{"compound": "amorphous SiO2 with 4.1 OH per nm²", "system": "gain peak (mostly the O-H stretch of hydrogen-bonded OH bonded to Si; the higher in wavenumber of 2 such) in the infrared difference spectrum (after less before, reacting groups only, field normal to the surface, 20 cm-1 line width) of the step O-H* + SiMe3(NC4H8) → O-SiMe2(NC4H8)* + CH4, 1.5 nm² cell", "method": "r²SCAN+rVV10", "remark": "such values missed their lab check in r2SCAN+rVV10; one small patch, and a learned potential made the glass; the product may have lower forms", "vibrational frequency in the harmonic approximation [cm^-1]": 3418}